Calculations on molybdenum replacing chromium (Mo_Cr) in tetragonal Cr2InS4 (space group #141) (1 out of 8) with PBEsol+DMFT yield a largest screened d-shell local moment in the paramagnetic phase of 3.307 Bohr magnetons and a largest instantaneous d-shell magnetic moment of 3.520 Bohr magnetons. With HSE06, we obtain for Ba4Sr2N3H3 (space group C2/m) (remark: doubtful: it includes the strain energy of another functional's geometry) a mixing energy relative to Ba2NH and Sr2NH in the P-3m1 structure of 4.231 meV atom⁻¹. Calculations on a (110) slab of tetragonal Ti2NbC2N (space group #107) (13.0 Å slab) with HSE06 (remark: doubtful: it includes the strain energy of another functional's geometry) yield a surface energy per unit area of 1.54 J/m^2. With PET-OMat-S (machine-learned potential), we obtain for a (11-20) slab of rhombohedral Sr2AgO2Br (space group #166) (6.0 Å slab) a surface energy per unit area of 0.58 J/m^2. Calculations on a neutral zinc vacancy (V_Zn) (next to 3 S and 1 Te) in orthorhombic Zn3S2Te (space group #44) (30-atom supercell, referenced to the pure elements) with vdW-DF2 (remark: doubtful: it includes the strain energy of another functional's geometry) yield a formation energy E_f of 2.24 eV. Calculations on a (10-10) slab of hexagonal Zr2Ga (space group #194) (12.5 Å slab) with r2SCAN+D3(BJ) yield a work function φ of 3.70 eV. Calculations on lithium replacing tin (Li_Sn) in orthorhombic Ag2SnTiS4 (space group #31) (1 out of 4) with DD-r2SCANH (remark: doubtful) yield a calculated widest gap in the density of states around E_F of 0.765 eV and a total spin moment m_s of the cell of 1 Bohr magnetons. Calculations on In2Ga4SeS5 (space group Cm) with r2SCAN+D3(BJ) yield a mean atomic volume of 23.7 Å^3/atom. Calculations on tantalum replacing zirconium (Ta_Zr) (site 2 of 2) in monoclinic Zr2WMoS8 (space group #6) (1 out of 8) with HSE06+D3(BJ) (remark: doubtful: it includes the strain energy of another functional's geometry) yield a substitution energy E_sub of 0.57 eV. Calculations on a (10-10) slab of trigonal RuIr (space group #164) (4.7 Å slab) with r2SCAN+rVV10 (remark: doubtful: it includes the strain energy of another functional's geometry) yield a surface energy per unit area of 3.13 J/m^2. With SCAN+rVV10, we obtain for bromine replacing selenium (Br_Se) in tetragonal HfGeSe (space group #129) (1 out of 16) (remark: doubtful: it includes the strain energy of another functional's geometry) a substitution energy E_sub of 0.98 eV. With CAM-B3LYP, we obtain for orthorhombic CdHg6SeS6 (space group #44) a mean atomic volume of 26.6 Å^3/atom. With HSE06, we obtain for the (100) surface of CoAg3Cu2 (space group C2/m) (8.2 Å film) a net spin moment of 0.33 μB/atom. Calculations on a (11-20) slab of rhombohedral CaZrO3 (calcium zirconium trioxide) (space group #161) (8.4 Å slab) with PBEsol yield a surface energy per unit area of 1.30 J/m^2. Calculations on a neutral manganese antisite on the germanium site (Mn_Ge) in a sheet of Mn2GeI6 (36-atom host supercell) with HSEsol (remark: not the ground state) yield a calculated widest gap in the density of states around E_F of 3.572 eV, a calculated HOMO-LUMO energy gap ΔE_HL of 3.572 eV, a total spin moment m_s of the cell of 45 Bohr magnetons and a largest atomic spin magnetic moment of 4.551 Bohr magnetons. Calculations on tetragonal ZrSn3O8 (space group #121) with rigid-ion Morse (force field) yield a mean atomic volume of 11.4 Å^3/atom. With MACE-MPA-0 (machine-learned potential), we obtain for Fe2P-type dipalladium silicide a G_VRH of 49.48 GPa, a VRH Young's modulus of 135.6 GPa, an elastic modulus C11 of 231.9 GPa, an elastic modulus C12 of 152.3 GPa, an elastic modulus C13 of 153.7 GPa and an elastic modulus C33 of 188.2 GPa. Calculations on a (100) surface slab of HfZrCoAs (ca. 10 Å thick, in the ordered crystal's own setting, outermost As sites occupied by Bi) with optPBE-vdW yield a N(E) within ~0.2 eV of E_F of 0.791 states/eV per atom. With r2SCAN+D3(BJ)-ATM, we obtain for a neutral vanadium antisite on the indium site (site 1 of 2) in triclinic ZnIn2VO6 (space group #1) (30-atom host supercell) a total spin moment m_s of the cell of 5 Bohr magnetons and a largest atomic spin magnetic moment of 1.451 Bohr magnetons. Calculations on chlorine replacing fluorine (Cl_F) in cubic LiWF6 (space group #225) (1 out of 24) with PBEsol yield a substitution energy E_sub of 2.33 eV. Calculations on a nanosheet of orthorhombic Si2Se (space group #63) (layer count 2) with r2SCAN+rVV10 yield an average nearest-neighbour interatomic distance of 2.315 angstrom, a separation of the outermost nuclei along the surface normal of 16.72 angstrom and an average layer spacing d_avg of 9.727 angstrom. Calculations on tungsten replacing palladium (W_Pd) (next to 5 Pd and 5 Ti) in tetragonal Ti3Pd5 (space group #123) (1 out of 20) with r2SCAN+D3(BJ) yield a N(E) within ~0.4 eV of E_F of 0.784 states/eV per atom. With r2SCAN+D3(BJ), we obtain for tin replacing bismuth (Sn_Bi) (site 2 of 4) in alpha-bismuth(I) iodide (12.5% Sn doping) a lattice constant a of 14.53 angstrom, a cell parameter along the b axis of 4.398 angstrom, a unit cell dimension c of 20.35 angstrom, an average bond length at the dopant site (3 nearest neighbors) of 2.946 angstrom and a relative change in volume per atom of -0.159 %. Calculations on a (100) surface slab of Mn4GaAl (~8 Å thick ({110} of the parent tetragonal lattice), outermost Al replaced by In) with PBEsol (remark: doubtful) yield a work function φ of 4.66 eV. With optPBE-vdW, we obtain for rock-salt thorium(IV) carbide a N(E) within ~0.4 eV of E_F of 0.482 states/eV per atom. Calculations on a neutral Li interstitial in Li2SrSnSe4 (space group I-42m) (32-atom cell, from the pure elements) with rev-vdW-DF2 (remark: doubtful: it includes the strain energy of another functional's geometry) yield a formation energy E_f of -0.19 eV. Calculations on monoclinic Ba8CuGa2 (space group #12) with r2SCAN+D4 yield a N(E) within ~0.4 eV of E_F of 0.951 states/eV per atom. With r2SCAN, we obtain for a neutral lithium vacancy (V_Li) in tetragonal LiLa2CuO2S2 (space group #115) (32-atom host supercell) a calculated widest gap in the density of states around E_F of 2.775 eV and a calculated HOMO-LUMO energy gap ΔE_HL of 0.000 eV. With r2SCAN, we obtain for manganese replacing copper (Mn_Cu) in orthorhombic AgCu2PS4 (space group #31) (1 out of 8) a lattice constant a of 7.639 angstrom, a cell parameter along the b axis of 6.289 angstrom, a unit cell dimension c of 6.272 angstrom, an average bond length at the dopant site (4 nearest neighbors) of 2.369 angstrom and a relative change in volume per atom of 1.999 %. Calculations on a (010) slab of orthorhombic BeCdSe2 (space group #33) (11.9 Å slab) with HSE06 yield an electron affinity (EA) of 3.31 eV. With HSE06+D3, we obtain for monoclinic HfTiSnSe6 (space group #8) a ρ_calc of 6.018 g/cm³, an average nearest-neighbour interatomic distance of 2.592 angstrom, a lattice constant a of 14.25 angstrom, a cell parameter along the b axis of 3.698 angstrom, a unit cell dimension c of 8.965 angstrom and an angle between the a and c axes of the conventional cell of 106.9 deg. With PBEsol, we obtain for a (10-10) slab of trigonal Y3Ag2Al (space group #164) (8.7 Å slab) a work function φ of 3.10 eV.